Formula; Symmetry; System; Method; Remark; Result
wurtzite AlN; P6₃mc; Hᵢ, charge 0, spin 1/2, about C3v symmetry, nucleus: N with 4 Al at 1.88 to 1.90 Å, 2.33 Å from the atom with the most spin, mean of 3 alike; r2SCAN on HSE06 geometries; "this charge is never the stable one; in a test radical the isotropic part was over 25% off the all-electron value"; "¹⁴N isotropic hyperfine coupling constant 9.29 MHz; ¹⁴N anisotropic hyperfine constant b (A∥ = a + 2b) 3.10 MHz"
beta-Si3N4; P63/m; Au on Si's site, charge 0, spin 1/2, about C1 symmetry, nucleus: N with 2 Si at 1.69 Å and 1 Au at 2.14 Å, with the most spin; DD-PBE0 on HSE06 geometries; the ground state is unsure; "¹⁴N isotropic hyperfine coupling constant 44.3 MHz; ¹⁴N anisotropic hyperfine constant b (A∥ = a + 2b) 18.6 MHz; ¹⁴N NQCC 3.78 MHz; N↑ − N↓ in the atom's Voronoi cell 0.365 electrons"
Si2N2O; Cmc21; N on O's site next to a vacancy of O, charge 0, spin 1/2, about Cs symmetry, nucleus: N with 3 Si at 1.72 to 1.75 Å, 2.62 Å from the atom with the most spin, mean of 2 alike; DD-PBE0 on HSE06 geometries; -; "¹⁴N isotropic hyperfine coupling constant 9.09 MHz; ¹⁴N anisotropic hyperfine constant b (A∥ = a + 2b) 2.97 MHz; ¹⁴N NQCC -2.00 MHz; N↑ − N↓ in the atom's Voronoi cell 0.051 electrons"
wurtzite GaN; -; Ni(Ga), charge 0, spin 3/2, about C3v symmetry, nucleus: N with 1 Ni at 1.95 Å and 3 Ga at 1.95 Å, 1.95 Å from the atom with the most spin, mean of 4 alike; DFT-HSE06; -; "¹⁴N isotropic hyperfine coupling constant 10.4 MHz; ¹⁴N anisotropic hyperfine constant b (A∥ = a + 2b) 2.65 MHz; ¹⁴N NQCC 0.14 MHz; asymmetry parameter η 0.09; N↑ − N↓ in the atom's Voronoi cell 0.212 electrons; local s-channel spin population (PAW-sphere projection) 0.013 electrons"
h-BN; P63/mmc; C on B's site, at the measured lattice, charge 0, spin 1/2, about C3v symmetry, nucleus: N with 1 C at 1.41 Å and 2 B at 1.45 Å, 1.41 Å from the atom with the most spin, mean of 3 alike; PBEsol on HSE06 geometries; -; "¹⁴N isotropic hyperfine coupling constant -3.97 MHz; ¹⁴N anisotropic hyperfine constant b (A∥ = a + 2b) 1.52 MHz; ¹⁴N NQCC 2.15 MHz; N↑ − N↓ in the atom's Voronoi cell 0.036 electrons"